formula  space group  expt.  method  remark  result
Li5HCl4  I4/mmm  -  PET-MAD-S 1.6 (machine-learned potential)  -  elastic stiffness coefficient c44 25.12 GPa; ν (Hill average) 0.217; aggregate compressional wave velocity V_P 5.766 km/s; transverse elastic wave velocity in the polycrystal 3.468 km/s; θ_D from the mean sound velocity 456.1 K
tetragonal Pt₄Co₄Al  I4/mmm  -  SevenNet-0 (machine-learned potential)  -  elastic stiffness coefficient c44 72.35 GPa; ν (Hill average) 0.380; aggregate compressional wave velocity V_P 4.365 km/s; transverse elastic wave velocity in the polycrystal 1.918 km/s; θ_D from the mean sound velocity 271.3 K
rhombohedral Co₂AgCu₂  R3̄m  -  SevenNet-0 (machine-learned potential)  -  elastic stiffness coefficient c44 30.48 GPa; ν (Hill average) 0.367; aggregate compressional wave velocity V_P 4.774 km/s; transverse elastic wave velocity in the polycrystal 2.190 km/s; θ_D from the mean sound velocity 313.2 K
L21 HfNi₂Sn  -  Debye temperature 280 K (Heusler)  N12  -  elastic stiffness coefficient c44 76.08 GPa; ν (Hill average) 0.344; aggregate compressional wave velocity V_P 4.587 km/s; transverse elastic wave velocity in the polycrystal 2.238 km/s; θ_D from the mean sound velocity 304.5 K
Be3Hg3SeTe5  P3m1  -  MACE-MPA-0 (machine-learned potential)  -  elastic stiffness coefficient c44 12.70 GPa; ν (Hill average) 0.339; aggregate compressional wave velocity V_P 3.278 km/s; transverse elastic wave velocity in the polycrystal 1.619 km/s; θ_D from the mean sound velocity 177.2 K
tetragonal Cr₂MoCu₁₂  I4/m  -  PET-OMat-S (machine-learned potential)  -  elastic stiffness coefficient c44 84.46 GPa; ν (Hill average) 0.342; aggregate compressional wave velocity V_P 4.790 km/s; transverse elastic wave velocity in the polycrystal 2.347 km/s; θ_D from the mean sound velocity 338.1 K
trigonal LuAlSi₂  P3̄m1  -  MACE-MPA-0 (machine-learned potential)  -  elastic stiffness coefficient c44 56.88 GPa; ν (Hill average) 0.316; aggregate compressional wave velocity V_P 4.945 km/s; transverse elastic wave velocity in the polycrystal 2.564 km/s; θ_D from the mean sound velocity 322.1 K
HfGeN2O  I4mm  -  SevenNet-0+D3(BJ) (machine-learned potential)  -  elastic stiffness coefficient c44 17.89 GPa; ν (Hill average) 0.382
PbSnS3  P4/mbm  -  MACE-MPA-0 (machine-learned potential)  -  elastic stiffness coefficient c44 27.54 GPa; ν (Hill average) 0.369
tetragonal AgAl₃Bi₂Se₂  P4̄m2  -  PET-OMat-S (machine-learned potential)  -  elastic stiffness coefficient c44 23.65 GPa; ν (Hill average) 0.309; aggregate compressional wave velocity V_P 3.552 km/s; transverse elastic wave velocity in the polycrystal 1.866 km/s; θ_D from the mean sound velocity 201.4 K
GeP  P-3m1  -  r²SCAN+D3(BJ)  doubtful: it relaxed to a cell whose proportions differ from the given one's by over 8%  elastic stiffness coefficient c44 15.91 GPa; ν (Hill average) 0.193
tetragonal SrNbPSe₂  P4/mmm  -  SevenNet-l3i5 (machine-learned potential)  -  elastic stiffness coefficient c44 5.63 GPa; ν (Hill average) 0.387